First-principles data

With r2SCAN0, we obtain for Mg3Hg3Se4Te2 (P3m1) (at 1 GPa) a calculated band gap of 1.24 eV.